Relaxed structures from a DFT study of Be on Al's site at the As core of the 30° Shockley partial in AlAs (F-43m)

They can include metastable forms and reference structures, such as a clean host or a free molecule. Learned potentials proposed many of the starting structures, and made any amorphous part.

The defect in the dipole's cell (Al287As288Be, charge -1), relaxed in r2SCAN:
576
Lattice="21.4726 -19.6914 0.9582 20.3661 19.6914 -0.876 0 0 16.0645" pbc="T T T"
As 12.51 9.414 -0.378
Al 14.846 10.228 -0.256
Al 28.768 10.243 -0.313
As 17.214 6.141 -0.207
As 24.184 6.133 -0.177
Al 26.497 6.949 -0.232
Al 19.538 6.953 -0.174
As 19.514 9.411 -0.187
As 26.464 9.405 -0.235
Al 21.835 10.23 -0.182
As 14.877 12.692 -0.229
Al 17.211 13.511 -0.154
Al 24.155 13.516 -0.178
Al 24.254 3.676 -0.121
As 21.84 12.688 -0.146
As 17.279 15.971 -0.064
As 24.188 15.971 -0.101
Al 15.211 0.414 0.03
Al 22.063 0.399 0.026
Al 19.615 16.808 -0.043
As 12.966 -0.458 0.112
Al 26.907 -2.862 0.222
Al 12.999 -2.916 0.278
As 29.341 -6.952 0.382
As 31.692 -3.597 0.369
Al 10.736 -6.288 0.461
Al 31.67 -6.082 0.472
As 10.763 -3.879 0.461
As 8.399 -7.01 0.594
Al 6.114 -2.832 0.698
As 6.224 -0.37 0.719
Al 34.049 -2.819 0.826
Al 3.976 0.428 0.942
As 41.287 -0.421 1.062
Al 38.987 0.41 1.129
As 34.214 -0.375 1.225
As 4.248 2.882 1.208
Al 6.623 3.658 1.23
As 6.657 6.131 1.369
Al 34.546 3.75 1.475
As 34.584 6.2 1.511
Al 8.996 6.929 1.546
As 32.237 3.022 1.634
Al 11.344 10.264 1.606
As 9.58 -0.604 1.736
As 11.428 2.819 1.651
As 13.702 6.137 1.705
Al 29.954 7.011 1.657
As 29.936 9.457 1.677
Al 13.745 3.675 1.778
Al 27.722 3.684 1.827
As 20.705 6.134 1.841
As 27.661 6.145 1.769
Al 16.032 6.953 1.787
Al 23.023 6.95 1.831
As 16.021 9.414 1.765
As 22.993 9.407 1.822
Al 18.349 10.23 1.819
Al 25.308 10.225 1.781
As 25.3 12.68 1.814
As 30.08 -0.428 1.918
As 18.452 2.862 1.889
As 25.418 2.859 1.892
Al 20.771 3.677 1.901
As 18.367 12.691 1.856
Al 20.691 13.514 1.872
Al 23.07 16.81 1.93
As 23.252 -0.422 2.036
Al 11.763 0.403 2.045
Al 18.596 0.408 2.049
Al 25.559 0.402 2.002
As 20.747 15.973 1.959
As 16.292 -0.413 2.094
As 18.763 -16.817 2.207
Al 21.081 -15.99 2.168
As 21.145 -13.527 2.247
Al 21.137 -6.149 2.249
As 21.077 -3.691 2.179
Al 16.429 -2.869 2.207
Al 23.394 -2.876 2.181
Al 16.527 -12.689 2.307
Al 23.472 -12.712 2.253
As 16.53 -10.233 2.332
As 23.492 -10.249 2.282
Al 18.844 -9.421 2.285
Al 25.821 -9.435 2.324
As 18.82 -6.963 2.267
As 25.811 -6.972 2.296
Al 14.175 -6.16 2.349
As 14.132 -3.703 2.304
As 28.097 -3.689 2.27
Al 30.421 -2.83 2.306
Al 32.214 0.668 2.301
Al 28.14 -6.148 2.365
Al 9.557 -2.991 2.391
As 30.495 -10.28 2.466
Al 11.891 -9.443 2.463
As 11.874 -6.995 2.492
As 32.84 -6.946 2.512
Al 7.238 -6.185 2.608
Al 35.184 -6.158 2.727
As 7.246 -3.737 2.658
Al 7.479 0.409 2.688
As 35.242 -3.697 2.815
Al 37.598 -2.885 2.91
As 2.866 -0.419 2.959
Al 0.573 0.417 3.026
As 37.822 -0.43 3.114
Al 35.521 0.374 3.215
As 7.813 2.819 3.261
As 35.666 2.857 3.444
Al 33.431 7 3.54
Al 10.177 3.581 3.596
As 10.178 6.071 3.587
As 12.512 9.416 3.639
Al 31.143 3.826 3.675
As 31.101 6.259 3.662
Al 12.504 6.937 3.69
Al 28.777 10.255 3.698
As 14.937 2.858 3.827
As 28.887 2.861 3.824
As 17.209 6.133 3.81
As 24.19 6.137 3.837
Al 19.535 6.949 3.843
Al 26.501 6.962 3.781
As 19.515 9.409 3.828
As 26.47 9.418 3.779
Al 14.846 10.234 3.762
Al 21.837 10.23 3.834
As 14.869 12.7 3.79
Al 24.166 13.515 3.838
As 21.945 2.858 3.918
Al 17.268 3.674 3.879
Al 24.253 3.679 3.892
As 21.848 12.69 3.869
Al 17.204 13.513 3.866
As 24.22 15.978 3.914
As 19.788 -0.419 4.05
As 26.687 -0.421 4.044
Al 22.088 0.403 4.032
Al 28.992 0.382 3.963
As 17.262 15.973 3.961
Al 19.596 16.806 3.978
Al 15.071 0.409 4.073
As 22.229 -16.811 4.17
Al 17.604 -15.995 4.229
Al 24.564 -15.988 4.173
As 17.603 -3.695 4.211
As 24.573 -3.697 4.212
Al 19.909 -2.874 4.178
Al 26.896 -2.869 4.245
As 12.737 -0.426 4.185
As 17.669 -13.529 4.3
As 24.63 -13.525 4.265
Al 19.985 -12.708 4.262
Al 26.967 -12.718 4.322
As 20.001 -10.245 4.291
As 26.997 -10.248 4.345
Al 22.323 -9.429 4.286
As 15.351 -6.973 4.341
As 22.305 -6.968 4.266
Al 17.659 -6.151 4.277
Al 24.631 -6.156 4.29
Al 12.949 -2.878 4.299
As 13.067 -10.249 4.44
Al 15.373 -9.426 4.352
Al 29.331 -9.427 4.449
As 29.345 -6.948 4.397
As 31.707 -3.588 4.381
Al 10.685 -6.138 4.487
Al 31.675 -6.078 4.486
As 10.637 -3.651 4.497
As 8.39 -6.984 4.605
Al 6.177 -2.888 4.718
Al 34.087 -2.849 4.829
As 6.441 -0.425 4.805
Al 4.103 0.409 4.94
Al 32.284 0.667 4.891
As 41.225 -0.421 5.09
Al 38.928 0.412 5.163
As 4.268 2.869 5.214
As 34.425 -0.441 5.26
Al 6.619 3.671 5.263
As 6.663 6.139 5.377
Al 34.569 3.756 5.476
As 34.593 6.205 5.53
Al 9.003 6.931 5.559
Al 11.345 10.267 5.622
As 11.391 2.789 5.702
As 32.28 3 5.654
As 13.691 6.12 5.726
Al 29.947 7.022 5.686
As 29.933 9.465 5.696
Al 13.732 3.652 5.807
Al 27.713 3.688 5.816
As 27.656 6.149 5.782
Al 16.026 6.944 5.803
Al 23.025 6.948 5.846
As 16.018 9.408 5.779
As 22.991 9.405 5.838
Al 18.347 10.226 5.834
Al 25.306 10.219 5.799
As 25.294 12.672 5.836
As 18.459 2.862 5.902
As 25.41 2.86 5.905
Al 20.776 3.677 5.916
As 20.707 6.134 5.856
As 18.368 12.686 5.868
Al 20.692 13.512 5.885
Al 23.07 16.812 5.938
As 30.276 -0.363 5.96
Al 18.616 0.408 6.035
Al 25.525 0.402 6.033
As 20.749 15.972 5.965
As 16.32 -0.42 6.051
As 23.228 -0.425 6.064
As 18.748 -16.816 6.225
Al 21.069 -15.988 6.185
As 21.073 -3.693 6.202
Al 16.433 -2.876 6.207
Al 23.39 -2.878 6.201
As 21.141 -13.525 6.263
Al 16.533 -12.686 6.323
Al 23.466 -12.703 6.271
As 23.492 -10.241 6.298
Al 18.845 -9.42 6.305
Al 25.823 -9.428 6.342
As 18.819 -6.962 6.289
As 25.82 -6.963 6.311
Al 14.181 -6.168 6.349
Al 21.136 -6.15 6.269
As 14.136 -3.712 6.284
As 28.122 -3.668 6.282
Al 30.452 -2.794 6.318
Al 11.649 0.389 6.271
As 16.531 -10.231 6.354
Al 11.891 -9.45 6.447
As 11.879 -7.005 6.441
Al 28.151 -6.133 6.38
As 30.497 -10.279 6.48
As 32.837 -6.944 6.529
Al 7.235 -6.208 6.641
Al 9.534 -3.006 6.634
As 7.228 -3.764 6.724
Al 35.181 -6.156 6.753
As 35.23 -3.694 6.857
Al 37.584 -2.877 6.938
As 2.878 -0.414 6.921
Al 0.581 0.418 7.002
Al 7.362 0.44 6.961
As 37.776 -0.418 7.174
As 9.535 -0.602 7.263
Al 35.474 0.435 7.303
As 7.776 2.861 7.304
As 35.666 2.894 7.472
Al 10.161 3.605 7.636
As 10.171 6.087 7.608
Al 33.425 7.007 7.554
Al 31.121 3.762 7.665
As 31.11 6.214 7.667
Al 12.503 6.942 7.708
As 12.512 9.419 7.654
Al 28.767 10.244 7.719
As 14.962 2.86 7.843
As 28.853 2.885 7.829
As 17.215 6.142 7.825
Al 26.497 6.95 7.8
As 19.514 9.411 7.845
As 26.464 9.406 7.798
Al 14.849 10.23 7.777
As 14.878 12.694 7.803
Al 29.027 0.435 7.913
As 21.943 2.856 7.937
Al 17.28 3.687 7.892
Al 24.254 3.676 7.912
As 24.184 6.133 7.856
Al 19.539 6.953 7.858
Al 21.834 10.227 7.851
As 21.836 12.685 7.887
Al 17.212 13.512 7.879
Al 24.151 13.505 7.858
As 24.173 15.961 7.935
As 26.725 -0.412 8.031
As 17.28 15.972 7.969
Al 19.615 16.808 7.994
As 19.753 -0.416 8.077
Al 15.231 0.416 8.069
Al 22.063 0.399 8.059
As 22.232 -16.811 8.178
Al 24.566 -15.989 8.185
As 17.586 -3.688 8.231
As 24.583 -3.693 8.226
Al 19.896 -2.871 8.196
As 12.988 -0.459 8.158
Al 17.611 -15.988 8.254
As 17.672 -13.524 8.319
As 24.631 -13.526 8.274
Al 19.988 -12.706 8.281
Al 26.969 -12.723 8.341
As 20.005 -10.244 8.308
Al 22.326 -9.427 8.305
As 22.311 -6.967 8.282
Al 24.636 -6.152 8.305
Al 17.648 -6.147 8.295
Al 13.01 -2.922 8.312
Al 26.907 -2.862 8.254
As 26.997 -10.253 8.361
Al 15.362 -9.422 8.369
As 15.335 -6.964 8.362
As 29.342 -6.952 8.414
As 31.693 -3.597 8.401
As 13.046 -10.228 8.458
Al 29.33 -9.431 8.465
Al 10.741 -6.303 8.497
Al 31.671 -6.082 8.505
As 10.775 -3.893 8.504
As 8.398 -7.007 8.628
Al 6.106 -2.892 8.751
Al 34.049 -2.818 8.858
As 6.16 -0.423 8.9
Al 3.919 0.439 8.998
As 41.291 -0.421 9.103
Al 38.99 0.41 9.164
As 4.238 2.886 9.241
As 34.214 -0.374 9.257
Al 6.602 3.678 9.316
As 6.654 6.144 9.408
Al 34.546 3.75 9.507
As 34.584 6.2 9.544
Al 8.999 6.932 9.587
Al 11.345 10.265 9.64
As 11.434 2.818 9.698
As 32.237 3.022 9.666
As 13.703 6.139 9.739
Al 29.953 7.011 9.689
As 29.936 9.456 9.708
As 9.586 -0.609 9.798
Al 13.754 3.678 9.815
As 27.661 6.145 9.802
Al 16.034 6.954 9.821
As 16.022 9.415 9.798
Al 25.308 10.225 9.815
As 25.3 12.68 9.849
As 30.08 -0.429 9.95
As 18.454 2.862 9.923
As 25.418 2.859 9.924
Al 20.772 3.677 9.934
Al 27.722 3.684 9.859
As 20.705 6.134 9.874
Al 23.023 6.95 9.864
As 22.993 9.408 9.855
Al 18.35 10.231 9.852
As 18.368 12.691 9.889
Al 20.692 13.514 9.907
Al 25.559 0.402 10.034
As 20.748 15.973 9.993
Al 23.071 16.812 9.977
As 16.296 -0.413 10.136
As 23.252 -0.422 10.068
Al 11.777 0.4 10.091
Al 18.599 0.409 10.085
As 18.763 -16.817 10.24
Al 21.081 -15.99 10.204
As 21.077 -3.692 10.211
Al 16.431 -2.87 10.242
Al 23.395 -2.877 10.214
As 21.146 -13.527 10.28
Al 16.527 -12.69 10.339
Al 23.471 -12.712 10.291
As 23.492 -10.249 10.315
Al 18.844 -9.422 10.318
As 18.821 -6.963 10.3
As 25.812 -6.974 10.329
Al 21.138 -6.149 10.282
As 14.134 -3.703 10.342
As 28.097 -3.69 10.302
Al 30.421 -2.831 10.338
Al 32.214 0.669 10.333
As 16.53 -10.234 10.364
Al 25.821 -9.437 10.361
Al 14.176 -6.162 10.383
Al 28.14 -6.149 10.398
Al 9.562 -3.009 10.434
As 30.495 -10.278 10.499
Al 11.892 -9.445 10.498
As 11.875 -6.997 10.531
As 32.84 -6.945 10.544
Al 7.24 -6.189 10.65
As 7.25 -3.742 10.714
Al 35.184 -6.158 10.76
As 35.242 -3.697 10.847
Al 7.482 0.392 10.836
Al 37.598 -2.885 10.943
As 2.869 -0.419 11.028
As 37.822 -0.43 11.147
Al 0.575 0.416 11.073
Al 35.52 0.374 11.247
As 7.813 2.819 11.306
As 35.666 2.857 11.476
Al 10.177 3.583 11.644
As 10.178 6.073 11.623
Al 33.431 6.999 11.572
Al 31.143 3.825 11.707
As 31.101 6.259 11.694
Al 12.504 6.938 11.725
As 12.512 9.416 11.672
Al 28.778 10.253 11.731
As 17.209 6.134 11.843
Al 26.501 6.961 11.813
As 26.47 9.417 11.812
Al 14.845 10.234 11.795
As 14.869 12.7 11.822
As 14.936 2.858 11.864
As 28.887 2.86 11.856
Al 17.267 3.674 11.913
Al 24.253 3.679 11.925
As 24.19 6.137 11.87
Al 19.535 6.95 11.876
As 19.516 9.41 11.861
Al 21.838 10.233 11.867
As 21.853 12.694 11.902
Al 17.204 13.513 11.899
Al 24.172 13.526 11.874
As 24.237 15.987 11.95
Al 28.992 0.382 11.995
As 21.945 2.858 11.95
As 17.262 15.972 11.994
Al 19.596 16.806 12.013
As 19.79 -0.419 12.085
As 26.687 -0.421 12.076
Al 15.063 0.408 12.111
Al 22.089 0.403 12.065
As 22.23 -16.811 12.205
Al 24.566 -15.991 12.224
As 17.603 -3.695 12.245
As 24.574 -3.698 12.244
Al 19.909 -2.874 12.211
As 12.728 -0.421 12.235
Al 17.603 -15.995 12.263
As 17.669 -13.529 12.332
As 24.631 -13.527 12.301
Al 19.985 -12.708 12.295
As 20.001 -10.245 12.323
Al 22.323 -9.429 12.32
As 22.305 -6.969 12.299
Al 17.659 -6.151 12.31
Al 24.631 -6.156 12.322
Al 12.943 -2.874 12.333
Al 26.896 -2.869 12.278
Al 26.969 -12.724 12.374
As 26.998 -10.252 12.382
Al 15.373 -9.426 12.384
As 15.351 -6.973 12.374
As 29.345 -6.948 12.43
As 31.707 -3.588 12.413
As 13.067 -10.25 12.474
Al 29.331 -9.427 12.485
Al 10.683 -6.132 12.525
Al 31.675 -6.078 12.519
As 10.633 -3.646 12.544
As 8.393 -6.989 12.642
Al 6.193 -2.836 12.774
Al 34.086 -2.85 12.861
Al 32.283 0.668 12.922
As 6.526 -0.397 12.979
Al 4.173 0.396 12.998
As 41.22 -0.422 13.128
Al 38.925 0.413 13.197
As 4.28 2.863 13.249
As 34.423 -0.441 13.291
Al 6.644 3.631 13.356
As 6.668 6.114 13.419
Al 34.569 3.755 13.509
As 34.592 6.204 13.562
Al 8.999 6.927 13.599
As 11.382 2.786 13.739
As 32.28 3 13.686
Al 29.948 7.021 13.719
As 29.933 9.463 13.729
Al 11.343 10.265 13.655
Al 13.719 3.648 13.84
Al 27.713 3.688 13.848
As 13.689 6.118 13.759
As 27.657 6.148 13.815
Al 16.023 6.943 13.836
As 16.017 9.407 13.811
Al 25.305 10.22 13.831
As 18.459 2.862 13.935
As 25.41 2.86 13.937
Al 20.775 3.676 13.949
As 20.707 6.133 13.889
Al 23.024 6.948 13.878
As 22.991 9.405 13.87
Al 18.347 10.226 13.866
As 18.369 12.686 13.9
As 25.295 12.672 13.869
Al 20.693 13.514 13.917
As 30.276 -0.363 13.992
As 20.753 15.972 13.997
Al 23.076 16.818 13.97
As 16.317 -0.42 14.084
As 23.229 -0.425 14.097
Al 18.613 0.408 14.068
Al 25.526 0.402 14.065
Al 21.07 -15.988 14.221
As 21.074 -3.693 14.234
Al 16.429 -2.875 14.24
Al 23.39 -2.878 14.234
As 18.748 -16.815 14.257
As 21.141 -13.525 14.296
Al 23.467 -12.705 14.307
As 23.493 -10.242 14.331
Al 18.845 -9.42 14.337
As 18.819 -6.963 14.322
As 25.82 -6.963 14.344
Al 21.136 -6.15 14.301
As 14.133 -3.71 14.317
As 28.122 -3.668 14.315
Al 11.571 0.372 14.313
Al 16.533 -12.686 14.356
As 16.531 -10.231 14.386
Al 25.823 -9.428 14.376
Al 14.179 -6.165 14.382
Al 28.151 -6.133 14.413
Al 30.451 -2.794 14.35
As 30.496 -10.281 14.513
Al 11.891 -9.448 14.48
As 11.878 -7.003 14.475
As 32.837 -6.945 14.561
Al 7.235 -6.204 14.675
Al 9.513 -2.947 14.673
Al 35.18 -6.157 14.786
As 7.229 -3.771 14.76
As 35.229 -3.695 14.889
As 2.882 -0.411 14.95
Al 37.582 -2.877 14.97
Al 0.589 0.419 15.032
Be 7.401 0.428 15.019
As 37.772 -0.418 15.206
As 9.41 -0.541 15.267
Al 35.471 0.435 15.336
As 7.773 2.713 15.344
As 35.665 2.894 15.505
As 10.166 6.071 15.639
Al 33.425 7.007 15.587
Al 10.098 3.579 15.655
Al 31.121 3.762 15.698
As 31.11 6.213 15.7
Al 12.494 6.934 15.739
Al 29.027 0.435 15.945
As 14.957 2.859 15.873
As 28.853 2.885 15.862
Al 17.275 3.685 15.923
As 21.943 2.856 15.969
As 19.753 -0.416 16.109
As 26.725 -0.412 16.063
As 22.235 -16.811 16.21
Al 24.575 -15.998 16.217
Al 19.895 -2.871 16.228
Al 17.61 -15.988 16.286
As 24.634 -13.531 16.306
Al 19.988 -12.706 16.313
As 20.005 -10.243 16.34
Al 22.326 -9.427 16.337
As 22.311 -6.967 16.314
Al 24.635 -6.151 16.337
Al 17.647 -6.147 16.327
As 17.585 -3.689 16.262
As 24.583 -3.692 16.258
As 17.671 -13.524 16.351
Al 26.974 -12.727 16.371
As 26.997 -10.255 16.392
Al 15.362 -9.421 16.401
As 15.335 -6.964 16.393
As 13.047 -10.228 16.49
Al 29.33 -9.431 16.497
